DFT results

Crystal; Space group; Case; Theory; Remark; Result
tetragonal sodium aluminum germanide (NaAlGe); #129; conduction-band electrons; HSE06+SOC; -; "Seebeck coefficient S at T = 600 K and doping concentration 1e+18 cm⁻³ 49 μV/K; Seebeck coefficient S at T = 600 K and doping concentration 1e+19 cm⁻³ 48 μV/K; Seebeck coefficient S at T = 600 K and doping concentration 1e+20 cm⁻³ 35 μV/K; Seebeck coefficient S at T = 600 K and doping concentration 1e+21 cm⁻³ -51 μV/K"
tetragonal barium erbium zinc oxide (Ba5Er8Zn4O21); #87; -; r2SCAN; -; "barium phonon band centre 106 cm^-1; erbium phonon band centre 145 cm^-1; zinc phonon band centre 198 cm^-1; oxygen phonon band centre 378 cm^-1"
cubic intermetallic MnCu4Sn; #216; -; r2SCAN; without LO-TO splitting; highest-frequency Γ mode without LO–TO splitting 331 cm^-1
trigonal barium bismuth oxide (BaBi2O6); #162; at 300 K; r2SCAN; -; "lattice thermal conductivity 4.2 W m⁻¹ K⁻¹; k_L (no isotope scattering) 4.2 W m⁻¹ K⁻¹; polycrystalline lattice thermal conductivity (100 nm grain size) 3.0 W m⁻¹ K⁻¹; phonon thermal diffusivity D_ph 2.2 mm²/s; ρc_v 1.92 MJ/(m³ K); anharmonic linewidth/frequency (heat-capacity-weighted, %) 1.5"
Rb2GeSe3; C2/m; holes; r2SCAN+SOC; -; "Seebeck coefficient S at T = 900 K and doping concentration 1e+18 cm⁻³ 781 μV/K; Seebeck coefficient S at T = 900 K and doping concentration 1e+19 cm⁻³ 583 μV/K; Seebeck coefficient S at T = 900 K and doping concentration 1e+20 cm⁻³ 384 μV/K; Seebeck coefficient S at T = 900 K and doping concentration 1e+21 cm⁻³ 189 μV/K"
CdZnSe2; P3m1; electrons; HSE06+SOC; -; "Seebeck coefficient S at T = 900 K and doping concentration 1e+18 cm⁻³ -376 μV/K; Seebeck coefficient S at T = 900 K and doping concentration 1e+19 cm⁻³ -190 μV/K; Seebeck coefficient S at T = 900 K and doping concentration 1e+20 cm⁻³ -64 μV/K"
rhombohedral lithium yttrium selenide (LiYSe2); #166; -; r2SCAN; -; "Frohlich constant for electrons 1.61; polaron binding energy E_pol (electron) 57 meV; effective mass of the electron polaron 0.64 m_0; Fröhlich polaron coupling constant for holes 2.70; hole-polaron binding energy E_b 96 meV; mean LO phonon frequency ω_LO 35 meV"
tetragonal AgAs2Ga3Se2; #115; conduction-band electrons; HSE06+SOC; -; "Seebeck coefficient S at room temperature and doping concentration 1e+18 cm⁻³ -189 μV/K; Seebeck coefficient S at room temperature and doping concentration 1e+19 cm⁻³ -61 μV/K"
C14H28N2O12Zn; P-1; electrons; HSE06+SOC; The electrons are so heavy that they may hop rather than move in bands, which the calculation assumes; "Seebeck coefficient S at room temperature and doping concentration 1e+18 cm⁻³ -688 μV/K; Seebeck coefficient S at room temperature and doping concentration 1e+19 cm⁻³ -490 μV/K; Seebeck coefficient S at room temperature and doping concentration 1e+20 cm⁻³ -290 μV/K; Seebeck coefficient S at room temperature and doping concentration 1e+21 cm⁻³ -77 μV/K"
rhombohedral sodium cerium selenide (NaCeSe2); #166; -; r2SCAN+rVV10; -; mean atomic volume 27 Å^3/atom
BaCa(BO3)F; Cm; -; r2SCAN; -; enthalpy of formation -3.3 eV atom⁻¹
tetragonal terbium phosphate; #141; holes in the valence band; r2SCAN+SOC; -; "Seebeck coefficient S at T = 600 K and doping concentration 1e+18 cm⁻³ 817 μV/K; Seebeck coefficient S at T = 600 K and doping concentration 1e+19 cm⁻³ 619 μV/K; Seebeck coefficient S at T = 600 K and doping concentration 1e+20 cm⁻³ 423 μV/K; Seebeck coefficient S at T = 600 K and doping concentration 1e+21 cm⁻³ 240 μV/K"